| Formula | Space group | System | Method | Remark | Enthalpy of formation [eV per atom] | expt. |
|---|---|---|---|---|---|---|
| rock-salt GeSe | Fm-3m | - | SCAN | doubtful: it includes the strain energy of another functional's geometry | -0.17 | GeSe (Pnma): formation enthalpy -50.3 kJ/mol (298.15 K, fluorine combustion calorimetry) |
| Au4In7Bi | Amm2 | - | RPBE | - | -0.15 | - |
| ReWSe4 | No. 187 | - | DFT (PBE) | doubtful: it includes the strain energy of another functional's geometry | -0.28 | - |
| WZn2GeO6 | No. 146 | - | DFT (PBE) | - | -1.58 | - |
| FeMnGe | No. 194 | - | DFT (PBE) | doubtful: it includes the strain energy of another functional's geometry | 0.00 | - |
| Mo4S3Te5 | No. 156 | - | rVV10 | - | -0.42 | - |
| Pb2SSe | P4/nmm | started as P4/nmm | DFT (PBEsol) | doubtful: it includes the strain energy of another functional's geometry | -0.57 | - |
| rock-salt bismuth monoselenide | - | - | PBE+D3(BJ) | - | -0.19 | BiSe (P-3m1): formation enthalpy -46.1 kJ/mol (298.15 K) |
| Bi9CoNd5 | No. 85 | - | DFT (PBE) | - | -0.48 | - |
| Sn2Cu3Ag3 | No. 38 | - | PET-OMat-S (machine-learned potential) | - | 0.05 | - |
| ScY2BN4 | No. 8 | - | MACE-MPA-0 (machine-learned potential) | - | -1.31 | - |
| InBN2 | No. 187 | - | vdW-DF | doubtful: it relaxed to a cell whose proportions differ from the given one's by over 8% | 1.02 | - |
| AgW | No. 51 | - | PBE+rVV10L | doubtful: it includes the strain energy of another functional's geometry | 0.67 | - |
| Pb3C2Ge | No. 119 | - | PET-OMat-S (machine-learned potential) | - | 1.13 | - |
| Co3Mn | No. 12 | - | DFT (PBE) | - | 0.09 | - |
| VCoKO4 | No. 62 | - | PBE+U | - | -2.04 | - |
| NiCo5Ti4 | No. 123 | - | DFT (PBEsol) | - | -0.32 | - |
| MoTiSr3O7 | No. 107 | - | WC | doubtful: it includes the strain energy of another functional's geometry | -2.89 | - |
| AlGaSb2 | No. 26 | - | DFT (PBEsol) | - | -0.10 | - |
| MnRb3F6 | No. 139 | - | DFT (PBEsol) | - | -2.65 | - |
| y-yttrium pyrosilicate | - | - | vdW-DF-cx | doubtful: it includes the strain energy of another functional's geometry | -3.35 | - |
| Mo2NbV2C5 | No. 139 | - | DFT (PBE) | - | -0.26 | - |
| TaMoW2S8 | No. 187 | - | rev-vdW-DF2 | doubtful: it includes the strain energy of another functional's geometry | -1.03 | - |
| SnNaS2 | No. 74 | - | DFT (PBEsol) | - | -0.74 | - |